Calculated properties

We ran DFT-PBEsol on the band of the Si-H stretch of SiH2 bonded to Ge and Si (one mode per cell) at the reacting site after the step Si2H6(g) → Si2H5* + H* (at the two atoms of one dimer (bare Si and bare Ge)) on Si(001)-2×1 surface without adsorbates (computational cell 2.4 nm² in area) (remark: not checked against measurements; the product may have lower forms) and found that its IR intensity per cell with the field normal to the surface is 9.6 km/mol.
When nitrogen incorporated in place of oxygen in an amorphous oxide of In, Ga and Zn in the atomic ratio 4:2:3 is calculated with HSE06 (relaxed in HSE06) (remark: a learned potential made the glass; not checked against measurements, and a related check on crystals missed; the sites that gave a value needn't be typical), the std. dev. of ΔEr among sites (O vacancy filling, reactant ½N2, charge state +2 to -1, Fermi level at the CB minimum) is 0.80 eV.
When an N atom (bonded to 2 C and W, and to Al of the surface; one of 2 alike) of intact adsorbed W(NtBu)2(NMe2)2 on bare α-Al2O3(0001) (coverage 0.73 per nm²) is calculated with r2SCAN+rVV10, the minimum bond distance r_min(N–C) is 1.47 Å, the maximum N–C bond length is 1.48 Å, the internuclear distance of the nitrogen-tungsten bond is 2.20 Å, the N–Al bond length to the surface is 1.90 Å and the perpendicular height above the outermost heavy atom of the adsorbate-free substrate is 2.1 Å.
When an isolated neutral Se–I atom pair (lowest state found, E(AB) − E(A) − E(B)) is calculated with scalar-relativistic LDA (remark: not checked against measurements), the two-body interaction energy at 1.3 Å separation is 62.14 eV, the two-body interaction energy at 1.4 Å separation is 40.91 eV, the two-body interaction energy at 1.5 Å separation is 26.19 eV, the two-body interaction energy at 1.6 Å separation is 16.03 eV, the two-body interaction energy at 1.8 Å separation is 4.380 eV and the two-body interaction energy at 2 Å separation is -0.765 eV.
When an In atom (bonded to 5 O at 2.05 to 2.41 Å) in low-density a-InGaZnO4 (ρ = 4.75 g/cm³) (defect-free, melt-quenched sample 6) is calculated with HSE06 on r2SCAN geometries (remark: such values missed their lab check, which had only other elements; a learned potential made the glass; the sign means little, as η is near 1), the C_Q (e²qQ/h) of ¹¹⁵In is -272 MHz.
When an O atom (bonded to 2 In and 2 Ga; to 2 In and 1 Ga without the defect; 1.76 Å from the defect) at interstitial H (charge -1; as a hydroxyl; nearest metals In at 2.5 Å, In at 2.6 Å, In at 2.6 Å, Ga at 2.9 Å and In at 3.0 Å) in amorphous phase of In-Ga-Zn-O with 1:2:1 cation stoichiometry is calculated with DFT (r2SCAN) (remark: not checked against measurements; a learned potential made the glass; it may ionize in a larger cell; metals trap two of the electrons, and in HSE06 such forms are almost never as stable as charge +1; includes a lasting rearrangement of the glass; without the cell's charged background, about 0.2 eV higher per unit of positive charge; with the core hole its sign may differ), the initial-state ΔBE(O 1s) vs. the O mean in the defect-free film is -0.08 eV and the O 1s binding energy shift without final-state effects, relative to the same atom in the absence of the defect is 0.25 eV.
When a tetragonal BaTiO3(001) thin film (space group P4mm) with chromium (001) top and bottom electrodes shorted together (16 cation planes thick, ending in TiO2 below and BaO above, bcc Cr strained to fit the film, single domain, polarized away from the top interface) is calculated with r2SCAN+rVV10 (remark: not checked against measurements; an interface reacted; carriers spilled into the film in r2SCAN+rVV10, so barriers and fields reflect a pinned band edge, not the interface), the fraction of the bulk out-of-plane polarization retained at the center of the film is 107 %.
When Mg-site Gd (Gd_Mg) in MgO (magnesium oxide) (defect charge +1, concentration 1e20 cm⁻³, carrier-phonon scattering not included) is calculated with HSE06 (partly with r2SCAN force constants) + T-matrix and Boltzmann transport (remark: the same calculation in r2SCAN missed its lab check on dopants that give free carriers; the defect's scattering is probably a little low), the decrease in the lattice contribution to the thermal conductivity at room temperature is 34 % and the increase in thermal resistivity at room temperature is 9.4 m K/kW.
When C-site Pt (Pt_C) in 3C-SiC (defect charge +2, concentration 1e20 cm⁻³, carrier-phonon scattering not included) is calculated with HSE06 (partly with r2SCAN force constants) + T-matrix and Boltzmann transport (remark: the same calculation in r2SCAN missed its lab check on dopants that give free carriers; the defect's scattering is probably a little low; from a small supercell, whose images affect the defect strongly), the lattice thermal conductivity at room temperature with defect scattering from force-constant changes only is 292 W/(m K).
When Ta((CH3)3CNH)(NH)* dissociation to Ta(NH)* + (CH3)3CNH* on ε-TaN(10-11) (N-terminated) is calculated with optB88-vdW//rev-vdW-DF2 (remark: this method puts whole depositions too far uphill), the reaction energy for separately adsorbed reactants and products is -0.02 eV.
When the band of the skeletal bend at N bonded to two C and Hf (mixed with the skeletal bend at Hf bonded to four N and Si; one mode per cell) at the reacting site after the step Hf(NEtMe)4 → Hf(NEtMe)3* + NEtMe* on bare (0001)-oriented β-Si3N4 surface (computational cell 1.5 nm² in area) is calculated with DFT-PBEsol (remark: such values missed their lab check in r2SCAN+rVV10; the product may have lower forms), the harmonic frequency is 400 cm-1.
We ran ωB97M-V//ωB97X-D3(BJ) on the gas-phase reaction Mo(N(CH3)2)4 + cyclo[CH2SiH2CH2SiH2] → Mo(CH2SiH2CH2SiH2N(CH3)2)(N(CH3)2)3 (second reactant: a molecular model of a carbosilane ring of two Si; surface modeled: a low-k organosilicate) (remark: another of the model's groups binds in the highest saddle, which may lie too low) and found that its κ_Eckart (highest TS, 100 °C) is 1, its κ_Eckart (highest TS, 200 °C) is 1, its κ_Eckart (highest TS, 300 °C) is 1 and its κ_Eckart (highest TS, 400 °C) is 1.
When the elementary step CH3CH2CHC* + * → CH3CHCHC* + H* on CoSi2(111) with Si termination is calculated with rev-vdW-DF2, the C–H distance in the transition state, breaking bond is 1.77 Å, the ν‡ (magnitude of the imaginary frequency, fixed slab) is 595 cm-1, the q_Bader(ads) at the TS is -1.19 e and the zero-point energy correction to the forward activation energy is -0.16 eV.
When the W_Si defect 0.6 Å beneath the Co/Si-terminated (100) surface of CoSi is calculated with RPBE on rescaled rev-vdW-DF2 geometries (remark: the same calculation in rev-vdW-DF2 missed its lab check on pure metals; the clean slab may be magnetic), the E_f(W_Si) with respect to solid W and Si is 1.74 eV.
We ran harmonic transition-state theory on optB88-vdW//rev-vdW-DF2 on the formation of HCOO* and H* from HCOOH* on the Rh(111) slab with Cp preadsorbed at a surface density of 1.9 nm⁻² (slab area 1.57 × 10⁻¹⁴ cm² per cell) (remark: the same calculation in rev-vdW-DF2 missed its lab check on clean surfaces' barriers; any barrier to entering the layer is left out) and found that its log10 of the reactive sticking coefficient at 300 °C, neglecting site blocking by the layer is 0.0.
We ran HSE06 on r2SCAN geometries on LiNbO3 in R3c (LiNbO3-type structure, in compression along [2-1-10], other stresses relaxed) (remark: not checked against measurements) and found that its estimated ideal compressive strength σc (stress at the r2SCAN peak strain) is 21.5 GPa.